- an O vacancy near the interface of orthorhombic Hf0.5Zr0.5O2(100) on amorphous SiO2, 0.3 Å into the orthorhombic Hf0.5Zr0.5O2 from interface 1, at a site bonded to 1 Hf + 1 Si + 1 Zr: HSE06 (remark: one site in one model; this method missed its lab check) E(+2/0) − Ev, orthorhombic Hf0.5Zr0.5O2 3.86 eV, transition level below conduction band of orthorhombic Hf0.5Zr0.5O2 (+2/0) 1.71 eV, ε(+2/0) − E_VBM, a-SiO2 4.43 eV, EC − Et (+2/0, a-SiO2) 3.05 eV, E(0/-1) − Ev, orthorhombic Hf0.5Zr0.5O2 5.02 eV, transition level below conduction band of orthorhombic Hf0.5Zr0.5O2 (0/-1) 0.54 eV